GeGa2O4 in Ama2 by r²SCAN => lattice constant a 8.285 Å, lattice constant b 9.780 Å, lattice constant c 5.077 Å, density 4.457 g/cm³, mean distance to the nearest neighbour 1.835 Å, shortest distance from Ga to its first shell of neighbours 1.781 Å